Simulation summary

[PBEsol] TiGe2O6 [C2] (remark: doubtful: the cell and its end members may not have kept one structure): energy of mixing from TiO2 and GeO2 in the P3221 structure = -0.046 meV/atom